Relaxed structures from a DFT study of gaseous MgCp(tBu); name: (tert-butyl)(cyclopentadienyl)magnesium

They can include metastable forms and fragments. An ion may have rearranged or come apart. Learned potentials proposed many of the starting structures.

The neutral form of MgCp(tBu) (9 C, 14 H and 1 Mg atoms, singlet), relaxed in ωB97X-D3(BJ):
24
pbc="F F F"
Mg -0.128 -0.186 -0.588
C -1.449 0.027 -2.484
C -1.538 -1.321 -2.04
C -0.244 -1.904 -2.143
C 0.644 -0.916 -2.651
C -0.101 0.278 -2.862
H -2.275 0.737 -2.549
H -2.444 -1.828 -1.705
H 0.015 -2.936 -1.901
H 1.704 -1.057 -2.867
H 0.288 1.213 -3.268
C -0.483 1.707 1.71
C 0.304 0.432 1.373
C 1.805 0.724 1.519
C -0.086 -0.668 2.372
H -1.576 1.555 1.648
H -0.268 2.049 2.746
H -0.229 2.547 1.04
H 2.05 1.053 2.552
H 2.427 -0.165 1.313
H 2.144 1.528 0.841
H -1.163 -0.907 2.334
H 0.467 -1.608 2.198
H 0.135 -0.357 3.416

The cation of MgCp(tBu) (9 C, 14 H and 1 Mg atoms, charge +1, doublet), relaxed in ωB97X-D3(BJ):
24
pbc="F F F"
Mg -0.074 -0.196 -0.49
C -1.392 -0.119 -2.302
C -1.353 -1.464 -1.827
C -0.006 -1.926 -1.918
C 0.788 -0.867 -2.452
C -0.067 0.251 -2.687
H -2.285 0.499 -2.407
H -2.213 -2.054 -1.506
H 0.343 -2.932 -1.682
H 1.852 -0.921 -2.69
H 0.227 1.199 -3.14
C -0.423 1.951 1.916
C 0.228 0.655 1.549
C 1.702 0.654 1.216
C -0.373 -0.63 2.067
H -1.521 1.891 1.878
H -0.154 2.21 2.96
H -0.079 2.784 1.285
H 2.286 0.681 2.159
H 2.054 -0.265 0.705
H 2.009 1.536 0.631
H -1.474 -0.618 2.064
H -0.015 -1.544 1.549
H -0.06 -0.776 3.122

The anion of MgCp(tBu) (9 C, 14 H and 1 Mg atoms, charge -1, doublet), relaxed in ωB97X-D3(BJ):
24
pbc="F F F"
Mg -1.163 -0.209 0.4
C -1.443 0.151 -2.036
C -2.738 0.191 -1.451
C -2.803 1.328 -0.608
C -1.546 1.99 -0.668
C -0.715 1.269 -1.561
H -1.072 -0.609 -2.727
H -3.536 -0.538 -1.605
H -3.656 1.623 0.004
H -1.272 2.898 -0.127
H 0.321 1.509 -1.805
C 1.095 -1.59 2.016
C 0.938 -0.636 0.831
C 1.656 0.676 1.158
C 1.598 -1.268 -0.398
H 0.606 -2.563 1.832
H 0.644 -1.181 2.938
H 2.17 -1.798 2.238
H 2.741 0.513 1.371
H 1.599 1.403 0.328
H 1.229 1.168 2.051
H 2.679 -1.487 -0.221
H 1.545 -0.612 -1.285
H 1.122 -2.227 -0.675
